Computed values

Q: What does PET-OMat-S (machine-learned potential) give for As₂In₅PSb₂ (R3m)?
A: The bulk modulus B0 is 43 GPa.